* (100)-oriented NbHfLaN₃ surface (P2₁/m, monoclinic), thickness t = 11.1 Å: HSE work function φ 3.05 eV
* Ni₇Ge (Fm-3m, cubic): PBEsol+DMFT largest long-lived d-shell local moment in the paramagnetic state 0.287 Bohr magnetons, max. instantaneous d moment 1.046 Bohr magnetons
* KLiZnTe2 (I-4m2), (100) surface, 17.3 Å film: GGA-PBEsol VBM depth below vacuum 4.39 eV
* Cu₂SiTe₃ (Cm, monoclinic): r²SCAN unit cell dimension a 7.265 Å, cell parameter along the b axis 12.50 Å, c-axis length 4.231 Å, density 5.720 g cm⁻³, mean nearest-neighbour distance 2.537 Å, average distance between Si and its 4 nearest neighbours 2.584 Å; vs experiment: Cu2SiTe3 (cubic or tetragonal): density 5.47 g/cm³ (300 K)